Calculated properties

At the DFT-PBE level, ZrN in P63/mmc (+1.5% biaxial strain in the (10-10) plane) (remark: without LO-TO splitting) shows a highest Γ-point phonon frequency of 587 cm^-1.
According to vdW-DF-cx, Mo3Cu in #166 has a density of states within about 0.2 eV of the Fermi energy of 1.032 states/eV per atom.
According to DFT-r2SCAN, VPdGeSi in #6 has a mean atomic volume of 14.9 Å³/atom.
According to DFT-PBE, Y3Sc4AlN8 in Pm has a density ρ of 4.862 g cm⁻³, a mean nearest-neighbour (NN) spacing of 2.222 Å, a unit cell dimension a of 5.759 Å, a b of 3.256 Å, a cell length c of 10.80 Å and a cell angle beta (conventional cell) of 99.17 °.